{"formula": "Rh2SbY2", "sg": "Immm, orthorhombic", "xc": "DFT (r2SCAN)", "ρ(300 K) [micro-ohm cm]": 33.3}
{"formula": "HgMg2Se8Zn5", "sg": "P3m1, trigonal", "case": "+1.5% uniaxial strain along [11-20]", "xc": "DD-RSH-CAM", "computed VBM–CBM gap [eV]": 2.00}
{"formula": "Se6TaTiZr", "sg": "P3m1, trigonal", "case": "-0.75% biaxial strain in the (0001) plane", "xc": "r2SCAN+rVV10", "density of states within about 0.2 eV of the Fermi energy [states/eV per atom]": 0.361, "energy difference ΔE with respect to the unstrained lattice [meV/atom]": 1.172, "mean biaxial stress (tension positive) [GPa]": -1.077}
{"formula": "NbCu2", "sg": "I4/mmm", "xc": "hybrid DFT (HSE06)", "remark": "doubtful", "average vF [10⁵ m/s]": 6.144}
{"formula": "MnRuNiAl", "sg": "F-43m", "xc": "DFT (r2SCAN)", "average volume per atom [Å³/atom]": 12.7}
{"formula": "FK2RbTe", "sg": "P4/mmm, tetragonal", "xc": "hybrid DFT (HSE06)", "average volume per atom [Å³/atom]": 31.3}
{"formula": "CuGaRh2", "sg": "Fm-3m, cubic", "xc": "PET-MAD-S 1.6 (machine-learned potential)", "formation energy [eV per atom]": -0.43}
{"formula": "TiMo2SiC4", "sg": "P3m1", "xc": "SevenNet-l3i5 (machine-learned potential)", "remark": "doubtful: it relaxed to a cell whose proportions differ from the given one's by over 8%", "G_VRH [GPa]": 43.82, "Young's modulus E in the Hill approximation [GPa]": 123.3, "elastic constant C11 [GPa]": 344.2, "elastic constant C12 [GPa]": 301.8, "elastic constant C13 [GPa]": 107.3, "elastic constant C33 [GPa]": 319.4}